Computed values

Nb2Pt (P4/nmm) by SevenNet-l3i5 (machine-learned potential) → K0 182 GPa
stannite copper zinc silicon sulfide (I4̄2m), biaxial ε∥ = -1.6%, (110) plane by r²SCAN → ε⊥ (normal to the (110) plane) 1.301 %
Mg₄SrO₅ (C2/m), biaxial ε∥ = +3%, (001) plane by r²SCAN → cell volume per atom 11 Å³ per atom
CuSrTeF (P4/nmm) by GW (G0W0 from r2SCAN) → computed band gap 2.4 eV